Task: estimate the GGA-PBEsol result for K2MnFeC6N6 in Fm-3m.
Answer: formation energy from the elements -0.13 eV atom⁻¹

Task: estimate the PET-OMat-S (machine-learned potential) result for Au3Zn8 in C2/m.
Answer: formation energy from the elements -0.16 eV atom⁻¹

Q: What does r2SCAN+rVV10 give for TiHfTaSe6 in P3m1?
A: The formation energy from the elements is -1.23 eV atom⁻¹.

Task: estimate the optB88-vdW result for IrCu3Al4 in P4/mmm (remark: doubtful: it includes the strain energy of another functional's geometry).
Answer: formation energy from the elements -0.35 eV atom⁻¹